DFT results

Crystal; Case; Method; Remark; Ratio of mid-film to bulk polar displacement along the bulk polar direction [%]; abs. IP polar displacement, cations vs. anions, film center [Å]; Magnitude of the out-of-plane cation–anion polar displacement at the film center [Å]
polar o-phase (Pca21) HfO2 (110) film with 16 layers of metal ions and vacuum on both sides; bare slab, polar direction along c; r²SCAN+rVV10; not checked against measurements; 100; 0.288; 0.000
polar o-phase (Pca21) ZrO2 (100) film with 6 layers of metal ions and vacuum on both sides; polar axis [001], 2 added O (peroxo) per side per 26 Å² cell; r²SCAN+rVV10; not checked against measurements; 85; 0.247; 0.000
polar o-phase (Pca21) Hf0.5Zr0.5O2 (110) film with 8 layers of metal ions and vacuum on both sides; c is the polar axis, cation planes alternate between Hf and Zr, top and bottom surfaces each carry 3 excess O as peroxide per cell (37 Å²); r²SCAN+rVV10; not checked against measurements; 96; 0.277; 0.002